Calculations on SrLa5In6 in Immm with HSE06 (remark: doubtful: it includes the strain energy of another functional's geometry) yield a heat of formation of -0.60 eV atom⁻¹. With SCAN+rVV10, we obtain for MoAl2 in Cmcm (remark: doubtful: it includes the strain energy of another functional's geometry) a heat of formation of -0.33 eV atom⁻¹. Calculations on La3GeS2 in Immm with r2SCAN yield a heat of formation of -2.02 eV atom⁻¹. With PBEsol, we obtain for Rb2HOCl in P21/m a heat of formation of -1.60 eV atom⁻¹. With r2SCAN, we obtain for Ba2Sr2Cu in P4/mmm a heat of formation of 0.02 eV atom⁻¹. Calculations on NbSn2PtTe8 in P2/m with HSE06+D3(BJ) (remark: doubtful: it includes the strain energy of another functional's geometry) yield a heat of formation of -0.22 eV atom⁻¹. With HSE06, we obtain for La2SnSe5 in Pbam (remark: doubtful: it includes the strain energy of another functional's geometry) a heat of formation of -1.58 eV atom⁻¹. With HSE06, we obtain for CaH2F4 in Fddd a heat of formation of -2.74 eV atom⁻¹. With r2SCAN, we obtain for Nb4GaSb2 in I4/mcm a heat of formation of -0.40 eV atom⁻¹. Calculations on GePTe3 in P21/m with MACE-MPA-0 (machine-learned potential) (remark: doubtful: it includes the strain energy of another functional's geometry) yield a heat of formation of 0.04 eV atom⁻¹. Calculations on Fr3CsCuBr3 in Amm2 with HSE06 yield a heat of formation of -1.31 eV atom⁻¹. With HSE06+D3(BJ), we obtain for Ga6S6TeSe2 in C2/m (remark: doubtful: it includes the strain energy of another functional's geometry) a heat of formation of -0.61 eV atom⁻¹. Calculations on Al3GaP2As2 in P-1 with PBEsol yield a heat of formation of -0.23 eV atom⁻¹. Calculations on ScW in P4/nmm with MACE-MPA-0 (machine-learned potential) yield a heat of formation of 0.09 eV atom⁻¹. Calculations on Sr6Sn2O in P-3m1 with vdW-DF-cx (remark: doubtful: it includes the strain energy of another functional's geometry) yield a heat of formation of -1.08 eV atom⁻¹. With WC, we obtain for MgCuP in P4/nmm a heat of formation of -0.46 eV atom⁻¹.